DFT results

## LiAlBr4 (space group I-4)
r²SCAN+rVV10 results
formation energy: -1.4 eV/atom